Calculated properties

H-decorated (11$\bar{2}$4)[1$\bar{1}$00] symmetric tilt grain boundary in hcp Ru, 1.55 solutes per nm² of boundary by DFT (PBEsol) (remark: the same calculation in r2SCAN missed its lab check) → segregation energy from its most stable site in bulk Ru (negative if bound) (most stable site) -0.40 eV